Computed values

Compound, Space group, Functional, Result
LaRhPtAl2, P4/nmm, DFT (r2SCAN), number of electrons in occupied 5d states per La atom 2.0; La 5d-band center vs. EF (occupied states) -2.74 eV; number of electrons in occupied 4f states per La atom 0.2; La 4f-band center vs. EF (occupied states) -2.09 eV; number of electrons in occupied 4d states per Rh atom 8.5; Rh 4d-band center vs. EF (occupied states) -2.76 eV
tetragonal AcPaS4, P4/mmm, r2SCAN+rVV10, number of electrons in occupied 3p states per S atom 4.4; barycentre of the filled part of the S 3p band referenced to the valence band edge Ev -2.62 eV
tetragonal UAu2Si2, I4/mmm, DFT (r2SCAN), number of electrons in occupied 6d states per U atom 2.6; U 6d-band center vs. EF (occupied states) -3.49 eV; number of electrons in occupied 5f states per U atom 3.1; U 5f-band center vs. EF (occupied states) -0.53 eV; number of electrons in occupied 5d states per Au atom 9.6; Au 5d-band center vs. EF (occupied states) -5.80 eV
monoclinic Mg3In2Sn3, C2, DFT (r2SCAN), number of electrons in occupied 5p states per Sn atom 2.9; Sn 5p-band center vs. EF (occupied states) -2.89 eV
triclinic C20H20N10NiO2S4, P-1, r2SCAN+rVV10, number of electrons in occupied 3d states per Ni atom 8.7; barycentre of the filled part of the Ni 3d band referenced to the valence band edge Ev -1.16 eV; number of electrons in occupied 2p states per C atom 2.4; barycentre of the filled part of the C 2p band referenced to the valence band edge Ev -5.88 eV; number of electrons in occupied 2p states per O atom 4.6; barycentre of the filled part of the O 2p band referenced to the valence band edge Ev -4.69 eV
YbCN3H3, P63/m, DFT (r2SCAN), number of electrons in occupied 2p states per N atom 3.7; N 2p-band center vs. EF (occupied states) -6.81 eV; number of electrons in occupied 1s states per H atom 0.4; H 1s-band center vs. EF (occupied states) -9.31 eV
tetragonal Hf3In4, P4/mbm, DFT (r2SCAN), number of electrons in occupied 5d states per Hf atom 3.1; Hf 5d-band center vs. EF (occupied states) -1.85 eV; number of electrons in occupied 5s states per In atom 1.1; In 5s-band center vs. EF (occupied states) -6.00 eV; number of electrons in occupied 5p states per In atom 2.1; In 5p-band center vs. EF (occupied states) -3.08 eV
monoclinic YbTaF7, P21/m, DFT (r2SCAN), number of electrons in occupied 5d states per Yb atom 0.6; barycentre of the filled part of the Yb 5d band referenced to the valence band edge Ev -8.65 eV; number of electrons in occupied 4f states per Yb atom 13.8; barycentre of the filled part of the Yb 4f band referenced to the valence band edge Ev -0.04 eV; number of electrons in occupied 5d states per Ta atom 2.1; barycentre of the filled part of the Ta 5d band referenced to the valence band edge Ev -9.51 eV